Simulation summary

We ran MS0 on CsRbAs$_2$F$_8$ [C2, monoclinic] and found that its mean electron effective mass is 1.56 m_e.

When ordered Ge$_{2.5}$Si$_{0.5}$N$_4$ [F-43m, cubic] is calculated with LDA, the mean electron effective mass is 0.37 m_e.

We ran HISS on In$_3$Ga$_4$SbAs$_6$ [Cm, monoclinic] and found that its mean electron effective mass is 0.05 m_e.

We ran r²SCAN on MgCd$_3$SeTe$_3$ [Pm, monoclinic] and found that its mean electron effective mass is 0.13 m_e.

When NaCaAt$_3$ [P6$_3$/mmc, hexagonal] is calculated with HLE17, the mean electron effective mass is 0.39 m_e.

When AgMg$_2$GaS$_4$ [I-42m, tetragonal] is calculated with r²SCAN, the mean electron effective mass is 0.24 m_e.

When ScAsO$_4$ [Pbcn, orthorhombic] is calculated with GAM, the mean electron effective mass is 1.98 m_e.

We ran MGGAC on PbTiTeO$_6$ [P312, trigonal] and found that its mean electron effective mass is 0.85 m_e.

When HgAsOSe [C2, monoclinic] is calculated with LDA, the mean electron effective mass is 0.66 m_e.

We ran PBEsol on BeMgSnSiP$_4$ [I-4, tetragonal] and found that its mean electron effective mass is 0.29 m_e.

We ran MGGAC on CdHgBe$_4$S$_6$ [P3m1, trigonal] and found that its mean electron effective mass is 0.60 m_e.

When Ca$_3$STe$_2$ [I4/mmm, tetragonal] is calculated with WC (remark: doubtful), the mean electron effective mass is 0.36 m_e.